DFT results

Within rev-vdW-DF2, the manganese iron nitride Mn2Fe2N (space group No. 123) (remark: doubtful: it includes the strain energy of another functional's geometry) is found to have an energy of mixing from Mn4N and Fe4N in the Pm-3m structure of -44.53 meV/atom.
Within MACE-MPA-0 (machine-learned potential), the manganese iron nitride MnFe7N2 (space group No. 139) (remark: doubtful: the cell and its end members may not have kept one structure) is found to have an energy of mixing from Mn4N and Fe4N in the Pm-3m structure of 15.94 meV/atom.